Computed values

We ran r²SCAN on a $\mathrm{B_{O}}$ center in alpha-Al$_{2}$O$_{3}$ and found that its m$_{loc}$(B), q = +4, PAW-sphere projection is 0.26 μ_B.